Formula; Space group; Theory; Result
Bi3LaO4S2; Amm2, no. 38; DFT-HSE06; calculated minimum direct band gap 2.85 eV
BiSbO3; C2; r2SCAN+rVV10; calculated minimum direct band gap 2.40 eV
ThCaSbAs; R3m, no. 160; DFT-HSE06; "calculated minimum direct band gap 1.06 eV; D_calc 6.49 g/cm3; E_hull (compound itself excluded from the hull) 13 meV/atom"
SnPbS2; P2_1/m, no. 11; DFT-HSE06; calculated minimum direct band gap 1.54 eV